Calculated properties

When bromine-doped 2H-MoS₂ (P63/mmc) at a doping level of 7.7×10²⁰ atoms/cm³ (2.08% S-site substitution) (bulk, neutral dopants in a periodic supercell, pristine r2SCAN+rVV10 lattice constants, 3m site symmetry) is calculated with r2SCAN+rVV10 (remark: not checked against measurements; another form is close in energy, and other methods may prefer it), the relative change in lattice parameter perpendicular to c at zero stress is 0.115 %, the solute lattice expansion coefficient (linear strain per solute number density) is 2.12 Å3 and the calculated strain-only band gap change ΔEg on doping is 0.012 eV.